Computed values

RuMgB (Fddd); r2SCAN meta-GGA; interband ε2 (0.5 eV): 31; interband ε2 (0.75 eV): 19; interband ε2 (1 eV): 24; interband ε2 (1.25 eV): 30; interband ε2 (1.5 eV): 22; interband ε2 (2 eV): 20
Pb2PdLi2 (Fddd); r2SCAN meta-GGA; interband ε2 (3 eV): 9.7; interband ε2 (5 eV): 5.5
Sn5GeSb4 (I4/mmm); r²SCAN+rVV10; interband ε2 (3 eV): 5.4; interband ε2 (5 eV): 3.3
Zn5ZrSc2 (Amm2); r2SCAN meta-GGA; interband ε2 (0.5 eV): 50; interband ε2 (0.75 eV): 41; interband ε2 (1 eV): 39; interband ε2 (1.25 eV): 31; interband ε2 (1.5 eV): 25; interband ε2 (2 eV): 17
MgTa2Pd9 (I4/mmm); r2SCAN meta-GGA; interband ε2 (0.5 eV): 35; interband ε2 (0.75 eV): 45; interband ε2 (1 eV): 40; interband ε2 (1.25 eV): 34; interband ε2 (1.5 eV): 32; interband ε2 (2 eV): 30
NiFe2 (Cmcm); r2SCAN meta-GGA; interband ε2 (0.5 eV): 35; interband ε2 (0.75 eV): 33; interband ε2 (1 eV): 27; interband ε2 (1.25 eV): 22; interband ε2 (1.5 eV): 22; interband ε2 (2 eV): 19
SrCaN (C2/m); r²SCAN+rVV10; interband ε2 (3 eV): 4.7; interband ε2 (5 eV): 3.1
Ta2Ba3O7 (I4/mmm); r2SCAN meta-GGA; interband ε2 (0.5 eV): 11; interband ε2 (0.75 eV): 5.4; interband ε2 (1 eV): 15; interband ε2 (1.25 eV): 6.9; interband ε2 (1.5 eV): 1.6; interband ε2 (2 eV): 0.20
AuMgO2 (Cmmm); r2SCAN meta-GGA; interband ε2 (0.5 eV): 6.0; interband ε2 (0.75 eV): 4.3; interband ε2 (1 eV): 3.2; interband ε2 (1.25 eV): 1.6; interband ε2 (1.5 eV): 0.99; interband ε2 (2 eV): 0.61
ordered PtSn0.5Si0.5 (Pmmn); r2SCAN meta-GGA; interband ε2 (0.5 eV): 53; interband ε2 (0.75 eV): 36; interband ε2 (1 eV): 27; interband ε2 (1.25 eV): 19; interband ε2 (1.5 eV): 17; interband ε2 (2 eV): 15
AlAuAg2 (I4/mmm); r2SCAN meta-GGA; interband ε2 (3 eV): 4.8; interband ε2 (5 eV): 4.2
Cu2Ca3 (Cmc21); r²SCAN+rVV10; interband ε2 (0.5 eV): 107; interband ε2 (0.75 eV): 51; interband ε2 (1 eV): 26; interband ε2 (1.25 eV): 17; interband ε2 (1.5 eV): 12; interband ε2 (2 eV): 6.0